First-principles data

Task: estimate the DFT-PBEsol result for calcium hafnate (R-3c).
Answer: ΔE (vs. Imma phase) 7.08 meV/atom